* Ca2Zn4AlGa3 in C222, No. 21, using the Ca2Zn4AlSn3 cell parameters: HSE calculated band gap 0.0 eV